Simulation summary

Ga<sub>2</sub>InP<sub>3</sub> (space group No. 12), (100) facet, 11.9 Å thin film by r²SCAN+D3(BJ) -> VBM depth below vacuum 4.82 eV